trigonal vanadium diselenide (P-3m1), freestanding sheet, 4-layer
functional: PBE+D3(BJ)
total magnetic moment per atom: 0.16 Bohr magnetons per atom

beta-yttrium disilicate, substitutional Ge impurity at the Si site, 1 in every 6 substituted
functional: vdW-DF-C09
remark: doubtful: it includes the strain energy of another functional's geometry
substitutional energy: 3.86 eV

trigonal magnesium cadmium zinc telluride MgCdZnTe3 (P3m1)
functional: MACE-MPA-0 (machine-learned potential)
formation energy per atom: -0.61 eV per atom

Au2PTe3I2 (Pm)
functional: PET-OMAD-S (machine-learned potential)
average volume per atom: 28.0 A^3/atom

(0 1 0)-oriented orthorhombic W2MoGe2Si4 surface (Imm2), 4.9 Å thick film
functional: PBE
mean NN distance: 2.504 Å
film thickness (nucleus to nucleus): 3.663 Å
shortest nearest-neighbor distance: 2.412 Å

tetragonal intermetallic RuNiAl3 (I4mm), neutral Ru vacancy, pure-element reservoirs, 25-atom supercell
functional: MACE-MPA-0 (machine-learned potential)
E_form: 2.04 eV

monoclinic Si3Ge5 (Cm)
functional: MACE-MPA-0 (machine-learned potential)
alloy formation energy referenced to the C2/m phases of silicon and germanium: 9.344 meV per atom

Fe2CoNi (P4/mmm), (110) surface, 6.2 Å film
functional: PBE
spin polarization near the Fermi level: -53.07 %
highest spin magnetic moment among all atomic sites: 2.964 μB

PdPtBrCl3, freestanding sheet
functional: LDA
remark: doubtful
VBM depth below vacuum: 6.31 eV

BaMg4Y (P-6m2)
functional: PET-MAD-S 1.6 (machine-learned potential)
formation energy per atom: -0.08 eV per atom

trigonal lanthanum scandium gallium telluride La3Sc2GaTe9 (P31m)
functional: PBE+D3(BJ)
formation energy per atom: -1.00 eV per atom

hexagonal molybdenum zirconium sulfide MoZrS4 (P-6m2)
functional: PBE+D3(BJ)
density of electronic states g(E) within roughly 0.4 eV on either side of the Fermi level: 0.188 states/eV per atom

tetragonal MgCdGe2P4 (I-4)
functional: PBEsol+D3
average volume per atom: 21.9 A^3/atom

(1 1 0)-oriented aluminum antimonide surface, 17.4 Å thick film
functional: PBEsol
surface energy: 0.64 J/m²

rock-salt aluminum nitride
functional: PBEsol
static relative permittivity: 18.6
lab value: AlN (P63mc): static permittivity 8.7 (at 10 GHz)

zinc-blende InAs (F-43m), Pb substituting for In, 1 in 16
functional: PBEsol
remark: doubtful
substitutional energy: 1.15 eV